DFT results

A neutral interstitial hydrogen atom in HfSnPtSe6 in Cm (27-atom cell, μ_i = μ_i(pure element)) was studied in HSE06+D3(BJ) (remark: doubtful: it includes the strain energy of another functional's geometry), where its E_form equals 1.04 eV. Within HSE, a neutral indium-site vacancy (site 3 of 4) in IrIn5 in Pmma (24-atom host supercell) is found to have an electronic DOS in a window of about ±0.4 eV centered on the Fermi energy of 0.347 states/eV per atom. Within optPBE-vdW, Pd3In2As(100) surface in Cmc2_1 (11.6 Å thick film) (remark: doubtful: it includes the strain energy of another functional's geometry) is found to have a surface energy σ of 0.99 J m⁻². Cu substituting for Au in Mg3Au in P63cm (1 in 6) was studied in r²SCAN+SOC, where its electronic DOS in a window of about ±0.4 eV centered on the Fermi energy equals 0.297 states/eV per atom. Within r²SCAN+D3(BJ), RhPt2Zn(10-10) surface in R-3m (7.9 Å thick film) is found to have a WF of 4.97 eV. NbW2Mo in Fm-3m was studied in PET-OMAD-S (machine-learned potential), where its G_Hill equals 91.15 GPa, its polycrystalline Young's modulus (Hill) equals 243.8 GPa, its elastic tensor component C11 equals 387.8 GPa, its elastic tensor component C12 equals 180.5 GPa, its elastic tensor component C44 equals 83.64 GPa and its VRH Poisson's ratio equals 0.337. Within PET-MAD-S 1.6 (machine-learned potential), a neutral Sn vacancy in TiNbZnSn in Pmmm (32-atom cell, from the pure elements) is found to have an E_form of 2.70 eV. BaPd2GaSb(100) surface in P4/nmm (6.9 Å thick film) was studied in GGA-PBEsol, where its nearest-neighbor distance averaged over all atoms equals 2.725 Å, its vertical distance between the film's topmost and bottommost nuclei equals 4.921 Å and its minimum interatomic distance equals 2.482 Å. Within r²SCAN+rVV10, fluorine on the oxygen site (next to 4 Sn) in a sheet of Sn3CuO4 (site fraction 1/16) (remark: doubtful: it includes the strain energy of another functional's geometry) is found to have a substitution energy E_sub of -1.04 eV. Ag substituting for Cu in Rb2NaCuF6 in Fm-3m (1 in 4) was studied in DD-RSH-CAM, where its calculated energy of the lowest unoccupied state relative to the highest occupied state equals 7.049 eV, its total spin magnetic moment of the cell equals 4 μB and its maximum spin magnetic moment on a single atom equals 1.510 μB. Within r²SCAN+D3(BJ)-ATM, Ti4Cu5Ag in Cmmm is found to have an electronic DOS in a window of about ±0.4 eV centered on the Fermi energy of 0.634 states/eV per atom, a spin polarization near the Fermi level of 1.76 % and a maximum spin magnetic moment on a single atom of 0.567 μB. Within r²SCAN+D3(BJ), a 2D sheet of HfSnS4 in P2_1/m (1L nanosheet) is found to have a calculated E_gap of 1.71 eV. Scandium on the indium site in NaCl-type indium monotelluride (site fraction 1/16) was studied in GGA-PBEsol, where its substitution energy E_sub equals -1.78 eV. Within GGA-PBEsol, ordered In0.2Ga0.8Sb(100) surface in Imm2 (8.8 Å thick film) is found to have a surface energy σ of 0.53 J m⁻². The (010) surface of Ba3In2As4 in C2/m (8.8 Å film) was studied in HSE, where its nearest-neighbor distance averaged over all atoms equals 2.787 Å, its vertical distance between the film's topmost and bottommost nuclei equals 7.169 Å and its minimum interatomic distance equals 2.521 Å. Within HSE, a neutral Ca vacancy (14-fold site) in Ca2PdAu3In2 in P3m1 (32-atom cell) is found to have an electronic DOS in a window of about ±0.4 eV centered on the Fermi energy of 0.380 states/eV per atom.